{"formula": "Ca₂MgGa₇", "sg": "P4̄m2", "xc": "r2SCAN", "real part of the relative permittivity at 633 nm": 7.7, "dielectric loss factor ε″ at 633 nm wavelength": 34}
{"formula": "ScTa₄Ru₅", "sg": "P4/mmm", "xc": "r2SCAN", "interband imaginary permittivity ε″ at 3 eV": 27, "interband imaginary permittivity ε″ at 5 eV": 14}